Computed values

[PBEsol+SOC] CoNi₄Ru₃ [No. 123]: density of states within about 0.2 eV of the Fermi level = 1.487 states/eV per atom, largest spin moment on one atom = 1.734 μB, largest orbital moment on one atom, in size = 0.103 μB
[SCAN+rVV10] AlBNP [No. 26]: density of states within about 0.2 eV of the Fermi level = 0.181 states/eV per atom
[r2SCAN meta-GGA] VSi2 [Fddd], -0.5% biaxial strain in the (100) plane: density of states within about 0.2 eV of the Fermi level = 0.428 states/eV per atom, energy relative to the unstrained cell = 0.887 meV/atom, mean in-plane stress, positive in tension = -2.302 GPa
[DFT (PBEsol)] Au₃Mg₂Ni [No. 166]: density of states within about 0.2 eV of the Fermi level = 0.477 states/eV per atom, shear modulus (Hill average) = 36.81 GPa, Young's modulus (Hill average) = 100.3 GPa, elastic constant C11 = 193.6 GPa, elastic constant C12 = 106.0 GPa, elastic constant C13 = 80.83 GPa
[LDA+SOC] 3R-niobium(IV) sulfide, +0.5% (0001) biaxial strain: density of states within about 0.2 eV of the Fermi level = 0.959 states/eV per atom, mean Fermi velocity = 2.242 10⁵ m/s
[AM05+U] BaIr3B2 [P6/mmm]: density of states within about 0.2 eV of the Fermi level = 0.201 states/eV per atom
[r2SCAN meta-GGA] CdF₆Ga [No. 148]: density of states within about 0.2 eV of the Fermi level = 1.144 states/eV per atom
[HSE06 hybrid DFT] Cu₂ScSn₃ [No. 191], with the lattice vectors of ScCu₂Al₃: density of states within about 0.2 eV of the Fermi level = 0.342 states/eV per atom